Simulation summary

SrGeN2 [Pna2_1] was studied in the learned potential PET-MAD, at its own relaxed structure and not DFT's, where its equilibrium volume predicted by a machine-learned interatomic potential equals 14.77 Å³ per atom, its MLIP formation energy (MLIP-relaxed structures) equals -0.692 eV/atom and its energy relative to competing phases from a machine-learning potential at its own optimized geometries equals 51 meV/atom.